Relaxed structures from a DFT study of a Mo vacancy near the interface of amorphous SiO2 on monolayer MoS2

They can include metastable forms and reference structures, such as a clean host or a free molecule. Learned potentials proposed many of the starting structures, and made any amorphous part.

A periodic cell (H8Mo15O86S32Si41), relaxed in r2SCAN+rVV10:
182
Lattice="12.6898 0 0 0 10.9897 0 0 0 22.2049" pbc="T T T"
S 7.001 0.018 1.547
S 5.463 2.743 1.511
S 8.587 2.781 1.547
S 11.728 2.796 1.534
S 7.01 5.517 1.518
S 5.421 8.279 1.524
S 0.613 10.987 1.534
S 3.833 10.988 1.533
S 10.144 0.03 1.552
S 10.146 5.537 1.558
S 0.588 5.583 1.639
S 2.205 8.298 1.597
S 8.56 8.272 1.556
S 11.702 8.288 1.562
S 2.226 2.982 2.082
S 3.605 5.416 2.091
Mo 0.485 1.745 3.11
Mo 3.981 1.755 3.107
Mo 7.015 1.85 3.107
Mo 10.152 1.877 3.106
Mo 5.56 4.522 3.108
Mo 8.578 4.618 3.108
Mo 11.716 4.653 3.12
Mo 6.976 7.333 3.102
Mo 0.585 7.401 3.145
Mo 10.131 7.36 3.119
Mo 3.842 7.539 3.129
Mo 2.215 10.142 3.128
Mo 5.425 10.085 3.113
Mo 8.564 10.096 3.107
Mo 11.716 10.101 3.118
S 2.221 2.976 4.159
S 3.609 5.413 4.161
S 0.609 0.011 4.706
S 3.842 0.014 4.694
S 7.004 0.023 4.671
S 10.126 0.033 4.655
S 5.465 2.742 4.705
S 8.587 2.78 4.669
S 11.726 2.8 4.662
S 7.011 5.52 4.694
S 10.124 5.534 4.676
S 0.538 5.597 4.698
S 2.208 8.313 4.698
S 5.447 8.275 4.69
S 8.547 8.266 4.667
S 11.686 8.302 4.692
H 4.853 8.766 6.902
H 11.775 6.544 7.019
O 11.244 1.302 7.141
O 4.632 9.54 7.43
H 10.859 0.505 7.522
O 11.036 3.921 7.662
O 11.11 6.594 7.72
H 10.313 8.34 7.661
O 9.769 9.144 7.72
O 0.711 2.711 7.907
Si 11.768 2.532 8.042
O 7.253 9.832 7.984
Si 5.728 10.088 8.479
Si 10.905 5.238 8.607
O 5.379 0.659 8.707
Si 8.492 9.07 8.71
O 3.176 2.131 8.853
O 8.102 7.549 9.09
Si 1.623 2.323 9.206
O 9.414 5.292 9.227
O 5.579 3.136 9.431
Si 4.639 1.835 9.508
O 6.692 5.409 9.472
O 11.468 2.234 9.626
O 12.062 5.125 9.734
O 0.999 0.909 9.775
Si 8.118 6.103 9.779
O 5.636 9.318 9.897
O 8.806 9.823 10.103
O 4.124 5.136 10.236
O 1.387 3.467 10.35
Si 5.608 4.513 10.268
O 1.716 6.064 10.422
O 11.264 10.739 10.414
Si 12.213 1.059 10.462
Si 0.649 4.874 10.684
O 3.766 7.652 10.668
Si 3.206 6.2 11.021
Si 9.76 10.692 11.036
O 9.178 1.226 11.119
O 4.477 1.555 11.096
Si 4.601 8.947 11.062
O 3.534 10.144 11.285
O 8.191 6.069 11.399
O 5.933 4.366 11.858
O 12.497 1.472 12.004
O 10.635 5.975 11.984
Si 3.813 0.511 12.129
O 9.215 3.656 12.17
O 0.255 4.99 12.271
O 7.044 2.137 12.392
Si 8.669 2.14 12.358
Si 9.221 5.28 12.353
O 5.488 8.729 12.406
O 0.809 10.079 12.502
O 9.782 10.081 12.544
O 3.198 5.971 12.636
O 2.43 1.151 12.657
O 12.605 7.608 12.738
Si 0.906 0.671 12.883
Si 11.96 6.132 12.894
Si 6.125 3.296 13.048
O 4.832 0.092 13.323
Si 0.763 8.774 13.452
O 7.356 10.326 13.517
Si 5.832 9.822 13.559
O 9.124 1.333 13.71
O 4.724 2.783 13.693
O 2.285 8.233 13.681
Si 8.908 10.7 13.778
O 8.945 5.586 13.906
Si 2.847 6.744 14.015
O 6.946 3.902 14.319
O 0.52 0.879 14.428
O 11.48 6.001 14.441
O 1.662 6.012 14.876
O 4.203 6.838 14.911
O 0.126 9.277 14.871
O 5.586 9.123 14.984
Si 9.974 6.046 15.06
Si 4.128 2.848 15.206
O 2.889 3.85 15.212
O 9.409 10.092 15.169
O 9.383 7.478 15.519
Si 0.337 10.732 15.568
O 3.625 1.402 15.715
Si 6.838 3.672 15.92
Si 4.869 7.968 15.855
Si 1.864 4.828 15.97
O 5.263 3.42 16.224
O 9.994 5.009 16.299
Si 9.297 8.908 16.258
O 7.675 2.354 16.386
O 0.57 3.946 16.442
O 1.689 10.709 16.448
O 11.809 0.222 16.469
O 3.709 8.679 16.734
O 7.435 4.916 16.781
Si 2.734 0.845 16.945
O 5.981 7.394 16.905
O 7.91 9.141 17.09
O 10.575 8.932 17.227
O 2.495 5.458 17.332
Si 8.911 4.918 17.5
O 9.663 1.109 17.588
O 1.951 2.059 17.667
Si 11.224 0.833 17.838
Si 8.425 2.105 17.816
Si 0.669 3.054 17.822
O 3.702 0.09 17.992
Si 6.727 8.412 17.952
Si 3.906 9.477 18.135
O 12.034 2.203 18.17
O 9.021 3.533 18.326
O 9.213 6.158 18.463
O 5.498 9.333 18.535
O 0.044 8.505 18.66
Si 11.219 9.09 18.699
H 6.835 0.814 18.766
O 7.396 1.573 18.942
Si 2.159 5.263 18.924
O 1.022 4.09 19.018
O 11.338 10.693 19.006
O 2.772 8.903 19.132
O 7.469 7.829 19.264
H 4.04 4.158 19.419
O 1.599 6.612 19.578
Si 8.948 7.24 19.638
Si 1.359 8.21 19.578
O 3.501 4.881 19.748
O 10.175 8.312 19.682
O 0.925 8.778 21.021
O 8.906 6.579 21.103
H 8.122 6.098 21.383
H 1.532 8.68 21.766

A periodic cell (H8Mo15O86S32Si41), relaxed in r2SCAN+rVV10:
182
Lattice="12.6898 0 0 0 10.9897 0 0 0 22.2049" pbc="T T T"
S 7.01 0.131 1.53
S 10.214 0.126 1.535
S 8.618 2.85 1.53
S 7.036 5.597 1.533
S 3.95 5.672 1.545
S 5.465 8.388 1.539
S 8.621 8.377 1.512
S 0.728 0.127 1.617
S 3.799 0.127 1.607
S 5.325 2.861 1.599
S 11.906 2.873 1.615
S 10.213 5.603 1.556
S 0.613 5.682 1.602
S 11.754 8.391 1.566
S 2.271 8.317 1.652
Mo 7.013 1.946 3.092
Mo 10.214 1.944 3.097
S 2.266 3.718 3.123
Mo 5.463 4.711 3.123
Mo 8.616 4.688 3.081
Mo 0.586 7.417 3.138
Mo 3.948 7.404 3.119
Mo 7.057 7.453 3.071
Mo 10.168 7.456 3.098
Mo 5.454 10.198 3.116
Mo 8.605 10.198 3.079
Mo 11.766 10.2 3.131
Mo 0.714 1.846 3.244
Mo 3.82 1.849 3.229
Mo 11.761 4.721 3.157
Mo 2.27 10.179 3.193
S 10.158 0.122 4.645
S 8.613 2.854 4.642
S 7.067 5.622 4.643
S 5.516 8.362 4.645
S 8.598 8.376 4.648
S 7.041 0.133 4.653
S 5.45 2.869 4.688
S 11.774 2.872 4.681
S 10.137 5.622 4.658
S 3.962 5.657 4.682
S 2.273 8.26 4.677
S 11.712 8.377 4.682
S 0.638 0.042 4.776
S 3.903 0.05 4.758
S 0.53 5.675 4.754
S 2.271 2.716 4.889
H 11.785 6.536 7.038
O 11.227 1.29 7.136
H 4.717 8.575 7.088
O 4.599 9.465 7.433
H 10.832 0.499 7.519
O 11.018 3.908 7.662
O 11.104 6.581 7.724
H 10.289 8.294 7.667
O 9.743 9.099 7.714
O 0.691 2.694 7.902
Si 11.749 2.518 8.041
O 7.226 9.79 7.968
Si 5.701 10.041 8.466
Si 10.896 5.224 8.61
O 5.339 0.614 8.651
Si 8.466 9.036 8.704
O 3.156 2.102 8.83
O 8.07 7.521 9.102
Si 1.606 2.299 9.197
O 9.407 5.278 9.23
O 5.568 3.084 9.411
Si 4.619 1.789 9.476
O 6.684 5.361 9.462
O 11.451 2.213 9.623
O 12.057 5.103 9.731
O 0.98 0.884 9.76
Si 8.1 6.071 9.782
O 5.63 9.3 9.9
O 8.782 9.805 10.088
Si 5.597 4.461 10.25
O 4.11 5.08 10.22
O 1.377 3.438 10.345
O 1.713 6.035 10.418
O 11.247 10.711 10.399
Si 12.196 1.031 10.452
O 3.786 7.6 10.646
Si 0.643 4.848 10.681
Si 3.208 6.156 11.008
Si 9.743 10.662 11.025
O 9.169 1.197 11.114
O 4.461 1.492 11.06
Si 4.596 8.904 11.061
O 3.513 10.085 11.286
O 8.171 6.03 11.402
O 5.923 4.316 11.838
O 12.484 1.437 11.995
O 10.618 5.934 11.983
Si 3.798 0.463 12.11
O 9.199 3.62 12.175
O 0.245 4.959 12.266
O 7.034 2.092 12.391
Si 8.658 2.102 12.358
Si 9.204 5.243 12.356
O 5.482 8.688 12.405
O 0.791 10.042 12.49
O 9.765 10.043 12.529
O 2.418 1.109 12.638
O 3.202 5.934 12.623
O 12.582 7.573 12.729
Si 0.892 0.632 12.872
Si 11.944 6.095 12.891
Si 6.114 3.256 13.036
O 4.826 0.058 13.301
Si 0.748 8.735 13.439
O 7.347 10.282 13.525
Si 5.819 9.787 13.556
O 9.115 1.29 13.706
O 4.711 2.743 13.675
O 2.271 8.193 13.659
Si 8.901 10.657 13.773
O 8.932 5.552 13.909
Si 2.836 6.706 13.999
O 6.929 3.872 14.305
O 0.51 0.84 14.418
O 11.469 5.96 14.439
O 1.647 5.971 14.851
O 4.186 6.807 14.902
O 0.115 9.238 14.861
O 5.551 9.1 14.983
Si 9.964 6.006 15.062
Si 4.113 2.812 15.187
O 2.866 3.804 15.181
O 9.415 10.048 15.159
O 9.378 7.439 15.524
Si 0.332 10.691 15.558
O 3.621 1.363 15.7
Si 6.819 3.643 15.908
Si 1.848 4.785 15.944
Si 4.848 7.934 15.852
O 5.243 3.395 16.205
O 9.982 4.969 16.302
Si 9.296 8.872 16.257
O 7.651 2.32 16.37
O 0.553 3.907 16.421
O 1.691 10.663 16.425
O 11.812 0.18 16.47
O 3.689 8.63 16.744
O 7.421 4.883 16.77
Si 2.728 0.805 16.927
O 5.973 7.365 16.891
O 7.904 9.111 17.08
O 10.572 8.895 17.23
O 2.488 5.414 17.299
Si 8.893 4.878 17.499
O 9.653 1.081 17.553
O 1.933 2.015 17.641
Si 11.21 0.802 17.826
Si 8.406 2.062 17.796
Si 0.658 3.018 17.802
Si 6.718 8.382 17.939
O 3.695 0.057 17.978
Si 3.895 9.444 18.135
O 12.02 2.172 18.157
O 8.993 3.489 18.319
O 9.197 6.113 18.469
O 5.491 9.306 18.522
H 6.811 0.761 18.724
O 0.033 8.495 18.695
Si 11.204 9.062 18.707
O 7.386 1.506 18.917
Si 2.162 5.223 18.895
O 1.023 4.051 18.995
O 11.306 10.669 19.004
O 2.763 8.888 19.144
O 7.455 7.796 19.251
H 4.016 4.088 19.434
O 1.599 6.577 19.534
Si 8.929 7.204 19.635
Si 1.36 8.171 19.589
O 3.507 4.853 19.711
O 10.158 8.276 19.682
O 8.871 6.551 21.105
O 0.95 8.69 21.058
H 8.067 6.106 21.387
H 1.574 8.572 21.787

A periodic cell (H8Mo15O86S32Si41), relaxed in r2SCAN+rVV10:
182
Lattice="12.6898 0 0 0 10.9897 0 0 0 22.2049" pbc="T T T"
S 2.221 2.695 1.391
S 5.415 2.81 1.528
S 11.737 2.824 1.549
S 3.927 5.601 1.548
S 0.603 10.977 1.488
S 3.845 10.976 1.478
S 7 0.076 1.564
S 10.147 0.072 1.573
S 8.58 2.801 1.583
S 0.561 5.608 1.617
S 7.037 5.562 1.564
S 10.137 5.568 1.591
S 2.23 8.202 1.635
S 5.449 8.309 1.561
S 8.583 8.328 1.57
S 11.699 8.309 1.591
Mo 0.657 1.796 3.013
Mo 3.8 1.803 3
Mo 6.976 1.894 3.126
Mo 10.173 1.892 3.135
Mo 8.577 4.635 3.14
Mo 5.426 4.659 3.085
Mo 11.72 4.67 3.128
Mo 3.908 7.352 3.14
Mo 7.02 7.399 3.121
Mo 10.13 7.403 3.149
Mo 2.229 10.132 3.08
Mo 5.414 10.144 3.105
Mo 8.566 10.144 3.134
Mo 11.73 10.144 3.124
S 2.223 3.647 3.188
Mo 0.552 7.363 3.168
S 0.682 0.083 4.648
S 3.779 0.091 4.628
S 5.299 2.816 4.624
S 11.848 2.814 4.623
S 6.973 0.078 4.686
S 10.148 0.068 4.681
S 8.573 2.798 4.696
S 3.903 5.616 4.68
S 6.992 5.553 4.677
S 10.133 5.554 4.696
S 2.237 8.276 4.657
S 5.454 8.329 4.665
S 8.56 8.319 4.706
S 11.696 8.347 4.707
S 0.509 5.633 4.766
H 4.738 8.806 6.931
H 11.79 6.52 7.043
O 11.3 1.289 7.125
O 4.642 9.666 7.351
H 10.838 0.528 7.494
O 11.045 3.907 7.665
O 11.13 6.579 7.748
H 10.33 8.356 7.699
O 9.778 9.156 7.748
O 0.727 2.71 7.93
Si 11.787 2.521 8.045
O 7.257 9.828 7.997
Si 5.726 10.093 8.469
Si 10.912 5.217 8.623
Si 8.493 9.068 8.729
O 5.418 0.656 8.784
O 3.185 2.099 8.884
O 8.123 7.541 9.099
Si 1.63 2.3 9.227
O 9.418 5.275 9.236
O 5.57 3.152 9.443
Si 4.65 1.84 9.546
O 6.7 5.412 9.484
O 11.462 2.204 9.62
O 0.995 0.883 9.777
O 12.056 5.079 9.759
Si 8.129 6.096 9.789
O 5.576 9.223 9.822
O 8.787 9.818 10.13
O 4.136 5.172 10.249
Si 5.609 4.527 10.282
O 1.39 3.431 10.383
O 1.702 6.03 10.439
O 11.255 10.715 10.425
Si 12.208 1.032 10.461
Si 0.644 4.837 10.709
O 3.684 7.676 10.734
Si 3.185 6.194 11.047
Si 4.581 8.949 11.049
O 9.182 1.219 11.139
O 4.488 1.598 11.141
Si 9.754 10.682 11.056
O 3.561 10.187 11.26
O 8.201 6.062 11.409
O 5.932 4.368 11.872
O 12.493 1.447 12.003
O 10.642 5.972 12
Si 3.82 0.529 12.147
O 9.227 3.651 12.188
O 0.249 4.96 12.296
O 7.051 2.141 12.41
Si 8.675 2.137 12.377
Si 9.229 5.275 12.367
O 5.507 8.753 12.371
O 0.826 10.061 12.512
O 9.781 10.074 12.564
O 2.426 1.146 12.674
O 3.182 5.938 12.659
O 12.623 7.586 12.748
Si 0.903 0.655 12.89
Si 11.967 6.117 12.911
Si 6.127 3.299 13.061
O 4.826 0.085 13.343
Si 0.774 8.757 13.464
O 7.356 10.329 13.536
Si 5.834 9.817 13.556
O 9.128 1.328 13.729
O 4.73 2.78 13.711
O 2.294 8.215 13.703
Si 8.909 10.696 13.798
O 8.949 5.583 13.92
Si 2.843 6.721 14.034
O 6.945 3.908 14.333
O 0.503 0.863 14.432
O 11.483 5.997 14.459
O 1.655 5.997 14.898
O 4.203 6.808 14.925
O 0.125 9.261 14.878
O 5.585 9.088 14.965
Si 9.976 6.041 15.076
Si 4.133 2.845 15.223
O 2.88 3.83 15.224
O 9.411 10.087 15.189
O 9.384 7.472 15.536
Si 0.341 10.715 15.573
O 3.646 1.394 15.736
Si 6.837 3.675 15.934
Si 4.871 7.947 15.856
Si 1.859 4.809 15.987
O 5.262 3.43 16.24
O 9.997 5.004 16.315
Si 9.297 8.902 16.277
O 7.67 2.351 16.394
O 1.707 10.691 16.431
O 11.828 0.198 16.497
O 0.565 3.93 16.463
O 3.715 8.665 16.735
O 7.44 4.912 16.8
O 5.986 7.381 16.908
Si 2.742 0.827 16.95
O 7.907 9.134 17.104
O 2.499 5.435 17.345
O 10.571 8.921 17.252
Si 8.917 4.907 17.518
O 9.668 1.101 17.579
O 1.945 2.031 17.673
Si 8.428 2.092 17.818
Si 0.671 3.033 17.839
Si 11.225 0.82 17.853
O 3.699 0.069 18.005
Si 6.725 8.397 17.96
Si 3.904 9.455 18.142
O 12.033 2.188 18.191
O 9.025 3.517 18.336
O 9.223 6.14 18.49
O 5.495 9.313 18.546
O 0.039 8.506 18.698
Si 11.212 9.082 18.725
H 6.835 0.798 18.756
O 7.406 1.548 18.945
Si 2.168 5.241 18.938
O 1.038 4.06 19.038
O 11.32 10.686 19.03
O 2.768 8.879 19.134
O 7.466 7.81 19.27
H 4.07 4.168 19.422
O 1.588 6.587 19.582
Si 1.361 8.185 19.599
Si 8.943 7.226 19.657
O 10.168 8.301 19.707
O 3.516 4.876 19.755
O 8.885 6.572 21.126
O 0.957 8.732 21.06
H 8.081 6.124 21.405
H 1.549 8.544 21.801

A periodic cell (H8Mo15O86S32Si41, charge +1, net moment 1 μB), relaxed in r2SCAN+rVV10:
182
Lattice="12.6898 0 0 0 10.9897 0 0 0 22.2049" pbc="T T T"
S 2.529 2.574 1.491
S 8.88 2.69 1.507
S 12.063 2.677 1.453
S 7.327 5.438 1.535
S 10.465 5.446 1.459
S 2.607 8.164 1.511
S 5.772 8.194 1.519
S 8.927 8.201 1.515
S 12.062 8.184 1.468
S 0.966 10.861 1.498
S 4.158 10.915 1.511
S 10.48 10.931 1.486
S 7.324 10.962 1.508
S 5.684 2.727 1.563
S 4.215 5.462 1.569
S 1.229 5.309 1.906
Mo 0.992 1.716 3.005
Mo 10.491 1.766 3.047
Mo 11.959 4.481 3.017
Mo 0.961 7.398 3.043
Mo 4.109 1.73 3.102
Mo 7.306 1.793 3.082
Mo 8.921 4.52 3.065
Mo 5.747 4.579 3.123
Mo 4.212 7.278 3.108
Mo 7.36 7.279 3.072
Mo 10.527 7.254 3.055
Mo 2.578 9.985 3.071
Mo 5.762 10.028 3.066
Mo 8.914 10.03 3.062
Mo 12.05 9.999 3.053
S 1.345 5.213 3.978
S 2.564 2.565 4.617
S 8.913 2.687 4.625
S 12.103 2.694 4.572
S 10.511 5.436 4.623
S 7.377 5.458 4.647
S 2.573 8.168 4.648
S 5.802 8.22 4.634
S 8.941 8.192 4.617
S 12.075 8.183 4.639
S 0.964 10.915 4.605
S 4.163 10.892 4.627
S 10.484 10.935 4.611
S 7.332 10.951 4.632
S 5.702 2.703 4.651
S 4.278 5.533 4.708
O 11.096 1.448 7.093
H 4.569 8.529 7.246
O 4.53 9.48 7.377
H 10.704 0.657 7.477
O 10.941 4.034 7.669
H 10.141 8.337 7.687
O 9.597 9.144 7.698
O 0.589 2.793 7.922
O 11.056 6.719 7.872
H 11.975 7.005 7.87
O 7.116 9.871 7.985
Si 11.649 2.628 8.052
Si 5.579 10.095 8.457
O 5.195 0.663 8.619
Si 10.794 5.307 8.675
Si 8.34 9.094 8.72
O 3.048 2.174 8.851
O 7.937 7.574 9.099
Si 1.499 2.362 9.213
O 9.275 5.334 9.207
O 5.472 3.123 9.435
Si 4.51 1.836 9.486
O 6.562 5.413 9.484
O 11.332 2.276 9.617
O 0.858 0.941 9.74
O 11.954 5.15 9.785
Si 7.976 6.128 9.792
O 5.485 9.338 9.876
O 8.681 9.839 10.107
Si 5.491 4.499 10.281
O 3.997 5.105 10.257
Si 12.08 1.09 10.447
O 1.264 3.476 10.385
O 1.608 6.073 10.444
O 11.131 10.772 10.386
Si 0.544 4.886 10.735
O 3.685 7.629 10.662
Si 3.104 6.191 11.042
Si 9.637 10.714 11.037
O 9.052 1.245 11.123
O 4.366 1.512 11.063
Si 4.485 8.944 11.068
O 3.396 10.116 11.305
O 8.077 6.089 11.406
O 5.829 4.364 11.867
O 12.377 1.485 11.99
O 10.52 5.978 12.003
Si 3.69 0.498 12.122
O 9.085 3.673 12.18
O 0.147 5.006 12.314
O 6.924 2.137 12.417
Si 8.549 2.152 12.373
Si 9.099 5.295 12.369
O 5.4 8.744 12.393
O 0.68 10.091 12.502
O 9.679 10.1 12.541
O 2.311 1.157 12.634
O 3.088 5.979 12.657
O 12.479 7.624 12.755
Si 0.785 0.683 12.875
Si 11.84 6.149 12.922
Si 6.01 3.303 13.068
O 4.719 0.099 13.314
Si 0.645 8.791 13.461
O 7.255 10.344 13.515
Si 5.732 9.838 13.552
O 9.022 1.345 13.717
O 4.599 2.806 13.703
O 2.169 8.248 13.68
Si 8.808 10.712 13.782
O 8.821 5.608 13.919
Si 2.733 6.764 14.03
O 6.833 3.906 14.338
O 0.41 0.899 14.422
O 11.359 6.016 14.466
O 1.546 6.042 14.897
O 4.091 6.86 14.921
O 0.018 9.302 14.883
O 5.489 9.136 14.976
Si 9.851 6.054 15.078
Si 4.01 2.871 15.22
O 9.311 10.097 15.172
O 2.789 3.896 15.253
O 9.268 7.484 15.551
Si 0.221 10.762 15.57
O 3.487 1.426 15.712
Si 6.726 3.674 15.94
Si 4.77 7.99 15.856
Si 1.749 4.866 15.999
O 5.155 3.412 16.244
O 9.871 5.005 16.307
Si 9.2 8.923 16.271
O 7.573 2.362 16.41
O 11.688 0.256 16.468
O 0.462 3.973 16.469
O 1.56 10.744 16.472
O 3.612 8.712 16.732
O 7.314 4.921 16.803
O 5.881 7.423 16.912
Si 2.616 0.875 16.956
O 7.819 9.166 17.113
O 10.487 8.944 17.238
O 2.357 5.517 17.365
Si 8.794 4.924 17.512
O 9.555 1.121 17.634
O 1.849 2.089 17.698
Si 11.121 0.853 17.849
Si 8.314 2.117 17.843
Si 0.563 3.08 17.846
O 3.597 0.121 17.996
Si 6.627 8.438 17.96
Si 3.81 9.509 18.128
O 11.932 2.22 18.195
O 8.905 3.549 18.356
O 9.107 6.174 18.463
O 5.397 9.362 18.543
O 12.636 8.511 18.728
Si 11.123 9.102 18.71
H 6.687 0.855 18.758
O 7.282 1.581 18.967
O 0.907 4.115 19.048
Si 2.047 5.286 18.955
O 11.26 10.705 19.017
O 2.666 8.94 19.125
O 7.365 7.849 19.277
H 3.942 4.19 19.403
Si 8.845 7.258 19.632
Si 1.288 8.22 19.613
O 1.492 6.624 19.658
O 10.071 8.334 19.699
O 3.398 4.897 19.757
O 8.81 6.576 21.099
O 1 8.725 21.134
H 8.074 5.984 21.281
H 1.142 9.659 21.309

A periodic cell (H8Mo15O86S32Si41, charge +1, net moment 1 μB), relaxed in r2SCAN+rVV10:
182
Lattice="12.6898 0 0 0 10.9897 0 0 0 22.2049" pbc="T T T"
S 5.576 2.744 1.541
S 11.863 2.794 1.547
S 0.744 10.97 1.547
S 3.955 0.007 1.572
S 7.11 0.019 1.574
S 10.252 0.032 1.561
S 8.7 2.778 1.563
S 7.101 5.507 1.555
S 10.232 5.544 1.561
S 0.649 5.609 1.599
S 2.335 8.29 1.641
S 5.534 8.283 1.555
S 8.661 8.269 1.568
S 11.811 8.292 1.576
S 2.336 2.967 2.099
S 3.689 5.423 2.148
Mo 0.615 1.714 3.129
Mo 4.104 1.768 3.146
Mo 7.135 1.852 3.135
Mo 10.272 1.877 3.117
Mo 8.691 4.61 3.128
Mo 11.822 4.684 3.11
Mo 7.083 7.334 3.128
Mo 10.234 7.362 3.129
Mo 8.679 10.093 3.124
Mo 11.825 10.112 3.13
Mo 5.657 4.507 3.151
Mo 0.678 7.404 3.168
Mo 3.99 7.539 3.181
Mo 2.338 10.145 3.164
Mo 5.54 10.087 3.15
S 2.317 2.97 4.192
S 3.72 5.42 4.226
S 0.72 0.001 4.736
S 3.964 0.021 4.735
S 7.13 0.023 4.699
S 10.238 0.037 4.668
S 8.716 2.777 4.693
S 11.86 2.812 4.663
S 7.125 5.514 4.72
S 10.239 5.538 4.685
S 0.619 5.621 4.725
S 2.317 8.305 4.728
S 5.579 8.287 4.745
S 8.661 8.263 4.687
S 11.783 8.312 4.704
S 5.59 2.736 4.75
O 11.209 1.351 7.113
H 11.889 6.687 7.238
H 10.801 0.576 7.515
H 4.445 8.505 7.498
O 4.566 9.457 7.452
O 11.004 3.962 7.646
O 11.071 6.638 7.746
H 10.245 8.33 7.677
O 9.685 9.126 7.679
O 0.675 2.744 7.889
Si 11.734 2.573 8.037
O 7.187 9.834 7.968
Si 5.665 10.08 8.478
O 5.305 0.657 8.611
Si 10.866 5.264 8.619
Si 8.427 9.072 8.7
O 3.132 2.147 8.816
O 8.03 7.554 9.087
Si 1.584 2.34 9.192
O 9.366 5.312 9.203
O 5.544 3.117 9.406
Si 4.593 1.823 9.467
O 6.649 5.397 9.455
O 11.426 2.252 9.609
O 0.951 0.923 9.739
O 12.036 5.138 9.724
Si 8.065 6.106 9.777
O 5.599 9.347 9.911
O 8.766 9.831 10.079
O 4.081 5.108 10.213
O 1.351 3.475 10.339
Si 5.57 4.492 10.252
Si 12.171 1.069 10.443
O 1.69 6.071 10.402
O 11.22 10.751 10.384
O 3.772 7.628 10.617
Si 0.62 4.885 10.682
O 4.436 1.504 11.042
Si 3.183 6.19 11.002
Si 9.719 10.697 11.021
O 9.139 1.229 11.104
Si 4.564 8.933 11.072
O 3.474 10.107 11.292
O 8.148 6.063 11.392
O 5.895 4.351 11.837
O 12.462 1.478 11.982
O 10.594 5.964 11.973
Si 3.768 0.49 12.108
O 9.17 3.653 12.164
O 0.224 5 12.262
O 7.004 2.127 12.382
Si 8.629 2.135 12.351
Si 9.179 5.275 12.351
O 5.449 8.712 12.412
O 0.76 10.082 12.483
O 9.744 10.078 12.524
O 2.392 1.147 12.629
O 3.175 5.979 12.616
O 12.553 7.613 12.721
Si 0.866 0.672 12.867
Si 11.917 6.136 12.886
Si 6.089 3.289 13.037
O 4.801 0.089 13.295
Si 0.718 8.776 13.434
O 7.323 10.311 13.511
Si 5.795 9.819 13.556
O 9.086 1.323 13.698
O 4.685 2.777 13.672
O 2.241 8.233 13.653
Si 8.875 10.691 13.767
O 8.906 5.588 13.902
Si 2.809 6.748 13.995
O 6.907 3.902 14.303
O 0.482 0.881 14.412
O 11.442 5.999 14.433
O 1.623 6.01 14.848
O 4.161 6.846 14.896
O 0.087 9.279 14.856
O 5.532 9.138 14.987
Si 9.938 6.042 15.057
Si 4.088 2.848 15.185
O 2.839 3.839 15.181
O 9.384 10.084 15.158
O 9.352 7.474 15.522
Si 0.304 10.732 15.552
O 3.599 1.399 15.701
Si 4.824 7.97 15.849
Si 6.793 3.68 15.906
Si 1.823 4.824 15.941
O 5.215 3.437 16.203
O 9.957 5.005 16.296
Si 9.268 8.907 16.254
O 7.622 2.357 16.377
O 0.528 3.951 16.426
O 1.662 10.705 16.424
O 11.784 0.218 16.468
O 3.663 8.667 16.739
O 7.395 4.921 16.769
Si 2.702 0.844 16.925
O 5.943 7.398 16.894
O 7.88 9.141 17.086
O 10.542 8.929 17.233
O 2.466 5.455 17.298
Si 8.87 4.915 17.491
O 9.629 1.122 17.558
O 1.911 2.056 17.643
Si 11.187 0.843 17.823
Si 8.382 2.102 17.798
Si 0.635 3.056 17.802
Si 6.69 8.415 17.94
O 3.665 0.092 17.981
Si 3.87 9.48 18.128
O 11.998 2.21 18.162
O 8.967 3.531 18.323
O 9.175 6.15 18.465
O 5.463 9.337 18.528
H 6.771 0.821 18.713
O 12.684 8.522 18.718
Si 11.169 9.105 18.707
O 7.365 1.546 18.927
Si 2.135 5.263 18.888
O 1.001 4.09 18.999
O 11.283 10.709 19.005
O 2.739 8.918 19.142
H 4.073 4.243 19.301
O 7.426 7.825 19.256
O 1.569 6.609 19.551
Si 8.906 7.243 19.625
Si 1.336 8.205 19.583
O 3.486 4.888 19.705
O 10.121 8.328 19.692
O 8.86 6.581 21.101
O 0.963 8.729 21.071
H 8.149 5.956 21.271
H 1.679 8.719 21.716
